* Sr2Pd (space group Pnma, orthorhombic), (001) facet, d_slab = 9.6 Å: LDA calculated energy band gap 0.00 eV
* W2MoS6 (space group Cm), sheet, 1 layer: r2SCAN+D3(BJ) calculated energy band gap 1.81 eV